Compound  Symmetry  Theory  Density of states within about 0.2 eV of the Fermi level [states/eV per atom]
Ru3PtGa4  R-3m  r2SCAN meta-GGA  0.275